* tetragonal GaPd₂LaGe (P4/nmm, No. 129), neutral C interstitial defect, vs. pure elements, 30 atoms/cell: optB88-vdW (remark: doubtful: it includes the strain energy of another functional's geometry) defect formation energy 2.52 eV